At the r²SCAN level, GeV4S8 [I-4m2] shows an average volume of germanium atoms by Bader partitioning of 14.0 Å³, an average volume of vanadium atoms by Bader partitioning of 9.4 Å³ and an average volume of sulfur atoms by Bader partitioning of 22.9 Å³.
At the r²SCAN+rVV10 level, K2NdTmS4 [P2/m, no. 10] shows an electron effective mass along b of 0.47 m_e, an electron effective mass m* along a direction tilted 6° from the reciprocal axis a* of 0.57 m_e and a conduction-band effective mass at 6° from the c axis of 0.81 m_e.
At the r²SCAN level, Pt9AuGa2 [P4/mmm, no. 123] shows a N(E_F) of 0.96 per eV per atom.
At the r²SCAN level, Ta8Rh [I4/mmm, no. 139] shows an ω_p of 5.07 eV, a √⟨v_F²⟩ of 4.61 ×10⁵ m/s, a ρλ of 9.70 ×10⁻¹⁶ Ω m², a plasma frequency along the direction where it is lowest of 4.15 eV, a maximum plasma frequency of 6.53 eV and a figure of merit ρλ along the optimal transport axis of 5.71 ×10⁻¹⁶ Ω m².
According to r²SCAN, Yb3Ge8 [P-1, no. 2] has an Yb 5d orbital occupancy per atom of 1.9, an occupied Yb 5d band centre relative to E_F of -4.08 eV, an Yb 4f orbital occupancy per atom of 13.7, an occupied Yb 4f band centre relative to E_F of -0.32 eV, a Ge 4s orbital occupancy per atom of 1.3 and an occupied Ge 4s band centre relative to E_F of -8.46 eV.
At the r²SCAN + SOC level, CoAu2InO6 [C2/c, no. 15] shows a valence-band spin-splitting energy of 0.00 meV, a valence-band spin-splitting coefficient α of 0.00 eV Å, a conduction-band spin splitting Δ_c of 0.00 meV and a conduction-band spin-splitting coefficient α of 0.00 eV Å.
At the r²SCAN level, RbCoIrS3 [P2_1/m, no. 11] shows an average partial charge on rubidium by Bader partitioning of 0.82 e, an average partial charge on cobalt by Bader partitioning of 0.76 e, an average partial charge on iridium by Bader partitioning of 0.56 e and an average partial charge on sulfur by Bader partitioning of -0.71 e.
At the r²SCAN level, La3Sc2Zn3 [Immm, no. 71] shows a N(E_F) of 0.96 per eV per atom.
At the r²SCAN level, Zr3Ni20B6 [Fm-3m] shows a N(E_F) of 0.65 per eV per atom.
At the r²SCAN level, Rh2FeGa [P4/mmm, no. 123] shows an average partial charge on rhodium by Bader partitioning of -0.67 e, an average partial charge on iron by Bader partitioning of 0.73 e and an average partial charge on gallium by Bader partitioning of 0.61 e.
According to r²SCAN, Ti4RhPt3 [Pm, no. 6] has an elastic stiffness constant C44 of 85.3 GPa, an elastic stiffness constant C55 of 57.1 GPa, an elastic stiffness constant C66 of 76.8 GPa, an elastic stiffness constant C15 of -0.4 GPa, an elastic stiffness constant C25 of 3.0 GPa and an elastic stiffness constant C35 of -0.8 GPa.
At the r²SCAN level, SbAs3 [Pmmn, no. 59] shows an interband contribution to ε_2 at 3 eV of 25 and an interband contribution to ε_2 at 5 eV of 7.6.
At the r²SCAN level, YZrRu2 [Fm-3m] shows an yttrium 4d density of states at the Fermi energy per eV per yttrium atom of 0.23, a zirconium 4d density of states at the Fermi energy per eV per zirconium atom of 0.34 and a ruthenium 4d density of states at the Fermi energy per eV per ruthenium atom of 0.32.
At the r²SCAN level, NiAs-type FeN [P63/mmc] shows a nearest-neighbour bond length d(Fe–N) of 2.06 Å.
At the r²SCAN level, VPd3Au12 [P4/mmm, no. 123] shows a DOS at the Fermi level (SOC included) of 0.47 per eV per atom.
According to r²SCAN shifted to the HSE06 gap, InSbS4 [Imma, no. 74] has a calculated blueshift of the absorption onset from the bandgap of 0.95 eV, a direct absorption onset at α = 10 μm⁻¹ of 3.45 eV, an optical absorption coefficient for vertical transitions at a wavelength of 589 nm of 3.2 per μm and a theoretical maximum power conversion efficiency of a 0.5 μm thick solar cell from direct absorption of 12.7 %.
According to r²SCAN, Y2Mg2Fe [I4/mmm] has an interband contribution to ε_2 at 3 eV of 9.2 and an interband contribution to ε_2 at 5 eV of 4.4.
At the r²SCAN+rVV10 level, C9H12F9OP [R3c, no. 161] shows an n-type DOS effective mass of 1.3 m_e, a N_C (300 K) of 3.5e+19 cm⁻³, an energy of the next conduction band above the lowest one of 0.72 eV, a hole effective mass m_h* of 5.8 m_e, a density of states effective mass of holes of 18 m_e and a 300 K effective density of valence-band states N_V of 1.9e+21 cm⁻³.
According to r²SCAN, Y3Ga5HfO14 [P321, no. 150] has an average partial charge on yttrium by Bader partitioning of 2.30 e, an average partial charge on gallium by Bader partitioning of 1.93 e, an average partial charge on hafnium by Bader partitioning of 2.68 e and an average partial charge on oxygen by Bader partitioning of -1.37 e.
According to r²SCAN, Eu2CuO4 [I4/mmm] has a K_0 of 149 GPa.
According to r²SCAN+rVV10, Ba3SrCu4 [P3m1] has an average partial charge on barium by Bader partitioning of 0.78 e, an average partial charge on strontium by Bader partitioning of 0.83 e and an average partial charge on copper by Bader partitioning of -0.79 e.
According to r²SCAN, neodymium pentaphosphate (NdP5O14) [Pmna, no. 53] has an average volume of neodymium atoms by Bader partitioning of 16.1 Å³, an average volume of phosphorus atoms by Bader partitioning of 2.9 Å³ and an average volume of oxygen atoms by Bader partitioning of 16.2 Å³.
According to r²SCAN, CaZnGe2N4 [I-4, no. 82] has a Ca-site V_zz of 4.39 ×10²¹ V/m², a η_Q(Ca) of 0.00, a modulus of the calcium nuclear quadrupole coupling e²Qq/h of 4.33 MHz, a max. NQR freq. (Ca) of 0.928 MHz, a Zn-site V_zz of 7.88 ×10²¹ V/m² and a η_Q(Zn) of 0.00.
At the r²SCAN level, lithium tetrachlorogallate (LiGaCl4) [P2_1/c, no. 14] shows a Ga 4s orbital occupancy per atom of 0.9, a gallium 4s band centre (filled states only, valence band top at zero) of -7.28 eV, a Ga 4p orbital occupancy per atom of 1.5, a Cl 3p orbital occupancy per atom of 5.5 and a chlorine 3p band centre (filled states only, valence band top at zero) of -1.21 eV.